Calculated properties

MoF3 [R-3c, rhombohedral] by r²SCAN+U and HSE06 -> static k value 5
SrGdCuSe3 [Pnma] by r²SCAN+rVV10 and PBEsol -> static k value 16